Simulation summary

Task: estimate the r2SCAN meta-GGA result for a Mo atom occupying a Co lattice site (MoCo) in fluorite-type CoSi2 (1 of 8 replaced).
Answer: substitutional energy 1.99 eV

Task: estimate the r²SCAN+rVV10 result for a W atom occupying an As lattice site (WAs) (6-fold site) in alpha-As2Te3 (1 of 12 replaced).
Answer: substitutional energy 0.90 eV

Q: What does SG4 give for W substituting for Nb (site 2 of 2) in Ti2Si3Nb2C7 [Cm] (1 in 6) (remark: doubtful: it includes the strain energy of another functional's geometry)?
A: The substitutional energy is 0.82 eV.

Task: estimate the DFT (PBEsol) result for a Ni atom occupying an Ag lattice site (NiAg) (site 2 of 2) in orthorhombic Ag3PSe4 [Pmn21] (1 of 12 replaced).
Answer: substitutional energy 0.30 eV

Task: estimate the DFT (PBEsol) result for a Si atom occupying a Ge lattice site (SiGe) in hexagonal Bi2Ge3O9 [P63/m] (1 of 6 replaced).
Answer: substitutional energy -3.48 eV

Q: What does SevenNet-l3i5 (machine-learned potential) give for Ti substituting for Zr (site 2 of 3) in Zr3Al2 [P42/mnm] (1 in 24)?
A: The substitutional energy is -0.01 eV.

Q: What does r²SCAN+rVV10 give for a Ni atom occupying a Pt lattice site (NiPt) in cubic Li-La-Pt-Sn compound LiLaPtSn [F-43m] (1 of 8 replaced)?
A: The substitutional energy is 1.42 eV.

Task: estimate the r2SCAN meta-GGA result for a Co atom occupying a Cr lattice site (CoCr) in trigonal CrTi2MoN4 (chromium titanium molybdenum nitride) [P3m1] (1 of 4 replaced) (remark: doubtful: it includes the strain energy of another functional's geometry).
Answer: substitutional energy 1.14 eV

Task: estimate the r2SCAN meta-GGA result for a Zn atom occupying a Sn lattice site (ZnSn) (site 1 of 2) in orthorhombic Au-Ag-Sn compound AuAg12Sn3 [Amm2] (1 of 6 replaced).
Answer: substitutional energy -0.03 eV

Q: What does optB88-vdW give for a Sb atom occupying a Se lattice site (SbSe) (site 2 of 2) in tetragonal LaLuCu2O2Se2 [P4mm] (1 of 8 replaced) (remark: doubtful: it includes the strain energy of another functional's geometry)?
A: The substitutional energy is 2.03 eV.

Task: estimate the TM result for an Ag atom occupying a Rh lattice site (AgRh) (8-fold site) in tetragonal Rh-Ni-Zn compound Rh3NiZn4 [P4/mmm] (1 of 12 replaced) (remark: doubtful: it includes the strain energy of another functional's geometry).
Answer: substitutional energy 0.17 eV

Task: estimate the DFT (PBEsol) result for Sb substituting for Pb (site 1 of 4) in Pb4Sn2Se5Te [P3m1] (1 in 12).
Answer: substitutional energy 1.04 eV